Computed values

When silicon replacing platinum in trigonal Al3Pt2 (P-3m1, no. 164) (1 of 18 replaced) is calculated with r2SCAN-L (remark: doubtful: it includes the strain energy of another functional's geometry), the ΔE_sub is 3.5 eV.

When hafnium replacing zirconium in orthorhombic PdZrSi (Pnma, no. 62) (1 of 8 replaced) is calculated with r2SCAN+D3(BJ)-ATM, the ΔE_sub is 0.2 eV.